r2SCAN meta-GGA gives Ti2NH2 (space group P-3m1) (element: Ti) a mean screening shift of the Ti 2p3/2 core level of -0.07 eV.

r2SCAN meta-GGA gives TiCH (space group F-43m) (element: Ti) a mean screening shift of the Ti 2p3/2 core level of 0.62 eV.